Computed values

Formula; System; Theory; Remark; Result
(2×1)-O/W(110) with 1/2 ML of O at 3-fold sites; reaction RuO4 → RuO3* + O*, 1.13 nm² cell; rev-vdW-DF2//r2SCAN+rVV10; "r2SCAN+rVV10 missed its lab check on barriers; a bond of the adsorbed molecule is much longer than in the gas; a higher saddle may lie on the way; a lower path may exist; includes a rearrangement of the surface; other bonds change too"; energy barrier with respect to the adsorbed state 0.28 eV
Si(100)-(2×1) surface with one NH₂ and one H per dimer and all NH₂ groups aligned on one side of the row; reaction N-H* + Hf(NEtMe)4 → N-Hf(NEtMe)3* + HNEtMe (Hf(NEtMe)4 = tetrakis(ethylmethylamido)hafnium), 1.18 nm² cell; HSE06-D3(BJ)//r2SCAN+rVV10; "r2SCAN+rVV10 missed its lab check on barriers; crowded by its periodic images"; "energy barrier with respect to the adsorbed state 0.32 eV; transition-state level, with the zero of energy at the separated reactants -0.72 eV"
HfO₂(-111) (monoclinic, chlorinated, terminal Cl 2.3/nm², bridging Cl 6.9/nm²); reaction Cl* + RuO4 → RuO4Cl* (bound by one of its O in the place of that Cl), 1.31 nm² cell; r2SCAN+rVV10; "this method missed its lab check on barriers; includes the strain of a crowded layer"; "energy barrier with respect to the adsorbed state 1.14 eV; transition-state level, with the zero of energy at the separated reactants 0.76 eV"
TiN(100) (clean surface); "reaction Ru(tmm)(CO)3 → Ru(tmm)(CO)2* + CO* (Ru(tmm)(CO)3 = tricarbonyl(trimethylenemethane)ruthenium) at a full inhibitor layer of phenylphosphonic acid (bound by PhPO3H2 → PC6H6O3* + ½ H2; 4.5 per nm²), 1.78 nm² cell"; rev-vdW-DF2//r2SCAN+rVV10; "not checked against measurements; from a constrained structure, not a true saddle; its electronic state is in doubt"; energy barrier with respect to the adsorbed state 4.61 eV
bare TiSi₂ (C54) (001); "reaction Ru(acac)3 → C15H20O6Ru* + H* (by C-H scission; Ru(acac)3 = tris(acetylacetonato)ruthenium), 1.57 nm² cell"; RPBE//r2SCAN+rVV10; "r2SCAN+rVV10 missed its lab check on barriers; crowded by its periodic images; other bonds change too; the adsorbed molecule has a nearly broken bond; the slab has a lower form"; energy barrier with respect to the adsorbed state 1.12 eV
0.25 ML O(hcp)/Ru(0001) in the (2×2) phase; reaction Hf(MeCp)2Me(OMe) → Hf(MeCp)2Me* + OMe* (Hf(MeCp)2Me(OMe) = methoxo(methyl)bis(methylcyclopentadienyl)hafnium), 1.01 nm² cell; r2SCAN+rVV10; "this method missed its lab check on barriers; a lower path may exist; crowded by its periodic images"; "energy barrier with respect to the adsorbed state 0.63 eV; transition-state level, with the zero of energy at the separated reactants -1.29 eV"
bare a-Al₂O₃; reaction Ru(PhEt)(Et-chd) → Ru(PhEt)* + Et-chd (Ru(PhEt)(Et-chd) = (1-ethyl-1,4-cyclohexadiene)(ethylbenzene)ruthenium), 1.11 nm² cell; HSE06-D3(BJ)//r2SCAN+rVV10; "r2SCAN+rVV10 missed its lab check on barriers; a higher saddle may lie on the way; a lower path may exist; crowded by its periodic images; includes a rearrangement of the surface; one patch of a glass that a learned potential made; the saddle may be that of another motion"; energy barrier with respect to the adsorbed state 1.79 eV
amorphous Si3N4 with 4.3 NH2 and 4.3 NH per nm²; "reaction N-H* + Ru(EtCp)2 → N-Ru(EtCp)* + EtCpH (Ru(EtCp)2 = bis(ethylcyclopentadienyl)ruthenium) at a full inhibitor layer of 1,2-ethanedithiol (bound by ethanedithiol + NH2* → C2H5S2* + NH3; 3.4 per nm²), 1.16 nm² cell"; ωB97M-V//r2SCAN+rVV10; "not checked against measurements; an unconfirmed saddle; crowded by its periodic images; its edge-sharing tetrahedra may be unusually reactive; one patch of a glass that a learned potential made; the reference layer relaxed to a lower form; the slab has a lower form"; energy barrier with respect to the adsorbed state 3.99 eV